{"compound": "hexagonal SrMgSi₄", "space_group": "P6/mmm, no. 191", "method": "r²SCAN", "bulk resistivity × MFP, c direction [10⁻¹⁶ Ω m²]": 21.37}
{"compound": "hexagonal PdIn", "space_group": "P6/mmm, no. 191", "method": "GGA-PBEsol", "bulk resistivity × MFP, c direction [10⁻¹⁶ Ω m²]": 6.778, "energy relative to the P213 phase [meV per atom]": 38.45}
{"compound": "cubic Laves phase ZrCo₂", "system": "-0.8% axial strain in the [001] direction", "method": "r²SCAN", "bulk resistivity × MFP, c direction [10⁻¹⁶ Ω m²]": 8.467, "strain energy Es [meV per atom]": 0.566, "tension-positive uniaxial stress [GPa]": -1.722}
{"compound": "La2Si2Te", "space_group": "R-3m", "system": "on the lattice of La2Ge2Te", "method": "r²SCAN", "bulk resistivity × MFP, c direction [10⁻¹⁶ Ω m²]": 145.4}
{"compound": "tetragonal Pt₄GaSn", "space_group": "P4/mmm, no. 123", "method": "GGA-PBEsol", "bulk resistivity × MFP, c direction [10⁻¹⁶ Ω m²]": 8.896, "VRH Poisson's ratio": 0.403}
{"compound": "rhombohedral ordered Ca₀.₂Sr₀.₈", "space_group": "R3̄m, no. 166", "system": "constrained to the BaSr₄ lattice", "method": "GGA-PBEsol", "bulk resistivity × MFP, c direction [10⁻¹⁶ Ω m²]": 35.97}
{"compound": "SrIr5", "space_group": "P6/mmm", "method": "GGA-PBEsol", "bulk resistivity × MFP, c direction [10⁻¹⁶ Ω m²]": 5.122, "VRH Poisson's ratio": 0.343, "longitudinal sound velocity vl (polycrystalline) [km s⁻¹]": 4.458, "isotropic aggregate VS [km s⁻¹]": 2.180, "Debye temperature (elastic) [K]": 280.8}
{"compound": "trigonal TiNbNi₂Zn₂", "space_group": "P3̄m1, no. 164", "method": "r²SCAN", "bulk resistivity × MFP, c direction [10⁻¹⁶ Ω m²]": 8.687}
{"compound": "InCu3", "space_group": "P-6m2", "method": "GGA-PBEsol", "bulk resistivity × MFP, c direction [10⁻¹⁶ Ω m²]": 8.821}
{"compound": "Pd5In", "space_group": "P4/mmm", "system": "on the lattice of Au5In", "method": "GGA-PBEsol", "bulk resistivity × MFP, c direction [10⁻¹⁶ Ω m²]": 12.06}
{"compound": "tetragonal Mo₃RhPt₂", "space_group": "P4/mmm, no. 123", "method": "r²SCAN", "bulk resistivity × MFP, c direction [10⁻¹⁶ Ω m²]": 15.14}
{"compound": "YAlGa", "space_group": "P-6m2", "system": "on the lattice of YAlSi", "method": "r2SCAN+D3(BJ)-ATM", "remark": "doubtful", "bulk resistivity × MFP, c direction [10⁻¹⁶ Ω m²]": 20.06}
{"compound": "tetragonal PtCdAgZn", "space_group": "P4mm, no. 99", "method": "r²SCAN", "bulk resistivity × MFP, c direction [10⁻¹⁶ Ω m²]": 10.69}
{"compound": "TiPtRhZn", "space_group": "I-4m2", "system": "on the lattice of TiPtNiZn", "method": "r²SCAN", "bulk resistivity × MFP, c direction [10⁻¹⁶ Ω m²]": 5.474}
{"compound": "tetragonal AgSc₄Zr", "space_group": "P4/mmm, no. 123", "system": "constrained to the MgSc₄Zr lattice", "method": "r²SCAN", "bulk resistivity × MFP, c direction [10⁻¹⁶ Ω m²]": 22.30}
{"compound": "tetragonal CaGe₂Zn₂", "space_group": "I4/mmm, no. 139", "method": "GGA-PBEsol", "bulk resistivity × MFP, c direction [10⁻¹⁶ Ω m²]": 18.01}
{"compound": "tetragonal Hf₄RhAg", "space_group": "P4/mmm, no. 123", "method": "r²SCAN", "bulk resistivity × MFP, c direction [10⁻¹⁶ Ω m²]": 44.12}
{"compound": "tetragonal HfRuRh₂B", "space_group": "P4/mmm, no. 123", "method": "r²SCAN", "bulk resistivity × MFP, c direction [10⁻¹⁶ Ω m²]": 9.421}
{"compound": "MgYPdAg", "space_group": "F-43m", "method": "GGA-PBEsol", "bulk resistivity × MFP, c direction [10⁻¹⁶ Ω m²]": 9.572}
{"compound": "trigonal In₂AlNSb₂", "space_group": "P3m1, no. 156", "system": "P = 6 GPa", "method": "GGA-PBEsol", "bulk resistivity × MFP, c direction [10⁻¹⁶ Ω m²]": 81.60}
{"compound": "trigonal VW", "space_group": "P3̄m1, no. 164", "system": "3/3 superlattice", "method": "r²SCAN", "bulk resistivity × MFP, c direction [10⁻¹⁶ Ω m²]": 7.570}
{"compound": "tetragonal HfTaCd", "space_group": "P4/nmm, no. 129", "system": "constrained to the HfTaAg lattice", "method": "GGA-PBEsol", "bulk resistivity × MFP, c direction [10⁻¹⁶ Ω m²]": 20.73}
{"compound": "rhombohedral Y₂Ir₃Ga", "space_group": "R3̄m, no. 166", "method": "r²SCAN", "bulk resistivity × MFP, c direction [10⁻¹⁶ Ω m²]": 10.53}
{"compound": "tetragonal SrRuRhP₂", "space_group": "I4̄m2, no. 119", "method": "r²SCAN", "bulk resistivity × MFP, c direction [10⁻¹⁶ Ω m²]": 50.52}